DFT results

adsorbate-free Cu(111) surface, ordered monolayer of the thiol C12H23F3S (R-SH → RS* + ½ H2, R = 12,12,12-trifluorododecyl), 4.55 molecules per nm², 1 per cell by rev-vdW-DF2 (remark: this kind of calculation missed its lab check; without the metal adatoms that real thiolates bind) => z_max(molecules) − z_max(uncoated surface), excluding H atoms 15.2 Å
α-cristobalite SiO2(101) with 4.9 single silanols per nm², ordered monolayer of the silanetriol C6H8O3Si (O-H* + R-Si(OH)3 → O-Si(OH)2R* + H2O, R = phenyl), 2.45 molecules per nm², 1 per cell by rev-vdW-DF2 (remark: this kind of calculation missed its lab check; the silanes aren't cross-linked) => z_max(molecules) − z_max(uncoated surface), excluding H atoms 3.6 Å